Task: estimate the DFT-r2SCAN result for ZrO2 [P42/nmc].
Answer: maximum phonon frequency at Γ (simulation cell) 702.6 cm^-1

Q: What does SevenNet-l3i5 (machine-learned potential) give for the (10-10) face of yuanjiangite (AuSn) (7.5 Å film)?
A: The γ_surf is 0.3 J m⁻².

Task: estimate the PET-OMat-S (machine-learned potential) result for Hf2ZrCN [#160].
Answer: stiffness matrix element C44 65.83 GPa and Poisson's ratio from the Hill-averaged bulk and shear moduli 0.264

Task: estimate the DFT-PBEsol result for the half-Heusler MgCuSn (110) surface (4.4 Å film).
Answer: workfunction 4.2 eV

Task: estimate the DFT-PBEsol result for HfZrTiSiO8 [#44].
Answer: average electron effective mass 1.24 m₀

Q: What does DFT (LDA) give for Cd substituting for In in ZnInAlO4 [Imma] (1 in 4)?
A: The theoretical maximum gap around the Fermi energy is 1.722 eV and the theoretical HOMO-LUMO energy gap ΔEHL is 0.000 eV.

Task: estimate the DFT-PBEsol result for the CoPtSi2 (010) surface [#26] (5.9 Å film).
Answer: γ_surf 2.4 J m⁻²

Q: What does HSE06@PBE give for the KLiAu2S2 (010) surface [#38] (8.8 Å film) (remark: doubtful: the cells may differ in a second way, such as a distortion that only some of them made, so their differences needn't come from the stated change)?
A: The theoretical VBM–CBM gap is 2.8 eV.

Task: estimate the DFT-PBE result for the Ga2Al3P3As2 (11-20) surface [#160] (5.9 Å film).
Answer: IP 5.4 eV

Task: estimate the DFT-PBE result for SrHfO3 (strontium hafnium oxide) [#74].
Answer: V/N 14 A^3/atom

Q: What does PBE+D3 give for the neutral Ge vacancy (V_Ge) (site 2 of 3) in Ge3Si3N8 [#6] (42-atom cell, from the pure elements) (remark: doubtful: it includes the strain energy of another functional's geometry)?
A: The defect formation enthalpy ΔHf is 8.6 eV.

Q: What does PET-OMat-S (machine-learned potential) give for GeBi2Se2Te2 [#166]?
A: The E_form is 0.0 eV atom⁻¹.

Task: estimate the PBE0@PBE result for In3AlO6 [R3].
Answer: theoretical maximum gap around the Fermi energy 3.759 eV and theoretical HOMO-LUMO energy gap ΔEHL 3.759 eV

Task: estimate the DFT-PBE result for In substituting for Ti (In_Ti) in TiSiO4 (titanium orthosilicate) [#216] (1 in 4).
Answer: M_tot per cell 1 μ_B and largest local spin magnetic moment μ_spin 0.133 μ_B

Task: estimate the WC result for a sheet of Bi3SbTa4Se16.
Answer: workfunction 5.5 eV

Task: estimate the MACE-MPA-0 (machine-learned potential) result for the neutral N vacancy (V_N) in zinc-blende aluminium nitride (54-atom cell, Al-rich).
Answer: defect formation enthalpy ΔHf 2.4 eV

Task: estimate the BLYP+D3(BJ) result for the (100) face of Li2CaSiO4 (lithium calcium orthosilicate) [#121] (12.6 Å film).
Answer: electron affinity χ 2.6 eV

Task: estimate the DFT-r2SCAN result for the (001) surface of MgCuAl2 [Cmcm] (14.2 Å film).
Answer: workfunction 4.3 eV

Task: estimate the DFT-r2SCAN result for the zinc-blende boron monophosphide (110) surface (6.4 Å film).
Answer: theoretical VBM–CBM gap 0.9 eV
Experimentally, bulk BP (F-43m) has a band gap of 2.0 eV (298 K).

Q: What does DFT-PBE give for In2Ga2As3Sb [Pm]?
A: The theoretical HOMO-LUMO energy gap ΔEHL is 0.000 eV.

Task: estimate the vdW-DF2 result for the (11-20) surface of MgSnSSe [R3m] (3.9 Å film) (remark: doubtful: it includes the strain energy of another functional's geometry).
Answer: γ_surf 0.1 J m⁻²

Q: What does HSE06@PBE give for the neutral Zn vacancy (V_Zn) (site 2 of 5) in Zn5SSe3Te [#44] (30-atom cell)?
A: The theoretical maximum gap around the Fermi energy is 1.346 eV and the theoretical HOMO-LUMO energy gap ΔEHL is 1.346 eV.

Task: estimate the DFT-PBEsol result for the (010) face of InSe (indium(II) selenide) [#58] (22.1 Å film).
Answer: mean nearest-neighbor separation 2.679 Å, film thickness t from the outermost nuclear positions 19.38 Å and shortest interatomic contact 2.647 Å

Task: estimate the BLYP result for the Fe2CoNi (110) surface [#123] (4.1 Å film).
Answer: magnetization M 2.0 μB/atom